compound, symmetry, case, method, result
monoclinic ZrNiLi2O4, C2/m, "ε = -2.4% along [010], all other strain components zero", MACE-MPA-0 (machine-learned potential), energy relative to the unstrained structure 4.466 meV atom⁻¹; uniaxial normal stress (compression negative) -5.862 GPa
xenotime-type ScPO4, -, [110] axis strained uniaxially by +1.5%, PET-OMat-S (machine-learned potential), energy relative to the unstrained structure 0.801 meV atom⁻¹; uniaxial normal stress (compression negative) 1.563 GPa
monoclinic Sn2K2Se5, C2/c, -1% (010) biaxial strain, PET-OMat-S (machine-learned potential), energy relative to the unstrained structure 0.761 meV atom⁻¹; avg. in-plane stress (+ = tension) -0.393 GPa
orthorhombic ZrHfSc4O10, Amm2, -1% (001) biaxial strain, DFT (PBEsol), energy relative to the unstrained structure 2.717 meV atom⁻¹; avg. in-plane stress (+ = tension) -3.037 GPa
InGa5As3Sb3, Cm, +4.5% shear strain between [100] and [010], SevenNet-0 (machine-learned potential), energy relative to the unstrained structure 2.948 meV atom⁻¹; tangential stress 0.755 GPa
trigonal AlGaN2, P3m1, [11-20] axis strained uniaxially by +1%, PET-MAD-S 1.6 (machine-learned potential), energy relative to the unstrained structure 1.119 meV atom⁻¹; uniaxial normal stress (compression negative) 3.179 GPa
monoclinic Zn4MgO5, Cm, -2.4% (100) biaxial strain, DFT (PBE), energy relative to the unstrained structure 8.476 meV atom⁻¹; avg. in-plane stress (+ = tension) -4.441 GPa
hexagonal MoWS4, P-6m2, [1-100] axis strained uniaxially by +2%, PBE+D3(BJ), energy relative to the unstrained structure 4.543 meV atom⁻¹; uniaxial normal stress (compression negative) 4.314 GPa
trigonal AlInSb2, P3m1, shear strain of +1.8% between the [11-20] and [0001] directions, DFT (PBEsol), energy relative to the unstrained structure 0.619 meV atom⁻¹; tangential stress 0.345 GPa
WSeTe, -, "two-dimensional crystal, ε = +2.25% along the shortest lattice translation, zero transverse strain", Stillinger-Weber (force field), energy relative to the unstrained structure 5.539 meV atom⁻¹; uniaxial membrane stress (negative in compression) 2.288 N/m
MnFeNi2P2, Pmn21, "+2% biaxial strain in the (001) plane, other dimensions held", PET-OMat-S (machine-learned potential), energy relative to the unstrained structure 9.573 meV atom⁻¹; avg. in-plane stress (+ = tension) 6.363 GPa
rhombohedral Al2YLaO6, R32, [0001] axis strained uniaxially by -0.5%, SevenNet-l3i5+D3(BJ) (machine-learned potential), energy relative to the unstrained structure 0.266 meV atom⁻¹; uniaxial normal stress (compression negative) -1.617 GPa
wurtzite GaSb, P63mc, "ε = -1.5% along [11-20], all other strain components zero", DFT (PBEsol), energy relative to the unstrained structure 2.152 meV atom⁻¹; uniaxial normal stress (compression negative) -1.532 GPa
orthorhombic HgCdSTe, Pmm2, +1% (001) biaxial strain, DFT (PBE), energy relative to the unstrained structure 0.706 meV atom⁻¹; avg. in-plane stress (+ = tension) 0.396 GPa
monoclinic GaAl3Cd2S8, C2, +1.5% (010) biaxial strain, PET-OMAD-S (machine-learned potential), energy relative to the unstrained structure 1.427 meV atom⁻¹; avg. in-plane stress (+ = tension) 0.682 GPa
tetragonal TiHfO4, I-4m2, +1.6% (001) biaxial strain, DFT (r2SCAN), energy relative to the unstrained structure 5.906 meV atom⁻¹; avg. in-plane stress (+ = tension) 4.728 GPa
monoclinic AlGa3As4, Cm, +1% (001) biaxial strain, GFN1-xTB (tight binding), energy relative to the unstrained structure 1.331 meV atom⁻¹; avg. in-plane stress (+ = tension) 0.891 GPa
monoclinic Si6C5Ge, Cm, shear strain of +1.5% between the [100] and [010] directions, PET-OMAD-S (machine-learned potential), energy relative to the unstrained structure 0.819 meV atom⁻¹; tangential stress 1.480 GPa
monoclinic GeSi5N8, Pm, shear strain of +2.25% between the [001] and [010] directions, PET-OMAD-S+D3(BJ) (machine-learned potential), energy relative to the unstrained structure 1.387 meV atom⁻¹; tangential stress 1.830 GPa
rhombohedral KAsF6, R-3, +3% uniaxial strain along [11-20], DFT (PBE), energy relative to the unstrained structure 0.112 meV atom⁻¹; uniaxial normal stress (compression negative) 0.407 GPa
trigonal Al4TeSe2S, P3m1, +0.75% (0001) biaxial strain, CHGNet 0.3.0+D3(BJ) (machine-learned potential), energy relative to the unstrained structure 0.731 meV atom⁻¹; avg. in-plane stress (+ = tension) 0.631 GPa
PdNiGe2, P21/m, +3% biaxial strain in the (010) plane, PET-OMAD-S (machine-learned potential), energy relative to the unstrained structure 7.097 meV atom⁻¹; avg. in-plane stress (+ = tension) 2.643 GPa
zinc-blende AlP, -, -0.5% (110) biaxial strain, GFN1-xTB (tight binding), energy relative to the unstrained structure 0.470 meV atom⁻¹; avg. in-plane stress (+ = tension) -0.717 GPa
orthorhombic AlGa2As3, Imm2, [010] axis strained uniaxially by -1.6%, PET-OMat-S (machine-learned potential), energy relative to the unstrained structure 2.022 meV atom⁻¹; uniaxial normal stress (compression negative) -1.710 GPa
fluorite CdF2, Fm-3m, +1.6% (111) biaxial strain, DFT (PBE), energy relative to the unstrained structure 1.509 meV atom⁻¹; avg. in-plane stress (+ = tension) 1.303 GPa
rock-salt SnSe, Fm-3m, -0.75% uniaxial strain along [001], PET-OMat-S (machine-learned potential), energy relative to the unstrained structure 0.598 meV atom⁻¹; uniaxial normal stress (compression negative) -0.920 GPa
tetragonal In2AsP, P-4m2, +1.2% (001) biaxial strain, PET-OMAD-S (machine-learned potential), energy relative to the unstrained structure 1.759 meV atom⁻¹; avg. in-plane stress (+ = tension) 0.876 GPa
3R-MoSSe, R3m, "-3% biaxial strain in the (0001) plane, other dimensions held", PBE+D3(BJ), energy relative to the unstrained structure 28.43 meV atom⁻¹; avg. in-plane stress (+ = tension) -8.826 GPa
rhombohedral NbTaK2O6, R3m, -1.5% (11-20) biaxial strain, DFT (r2SCAN), energy relative to the unstrained structure 6.058 meV atom⁻¹; avg. in-plane stress (+ = tension) -5.228 GPa
fcc Pt, -, +2.4% (111) biaxial strain, PET-OMAD-S (machine-learned potential), energy relative to the unstrained structure 12.46 meV atom⁻¹; avg. in-plane stress (+ = tension) 5.548 GPa
tetragonal In2AsN, P-4m2, -2% (001) biaxial strain, r2SCAN+rVV10, energy relative to the unstrained structure 5.448 meV atom⁻¹; avg. in-plane stress (+ = tension) -1.907 GPa
monoclinic SiGe, Cm, +2.4% (001) biaxial strain, SevenNet-0 (machine-learned potential), energy relative to the unstrained structure 8.902 meV atom⁻¹; avg. in-plane stress (+ = tension) 2.656 GPa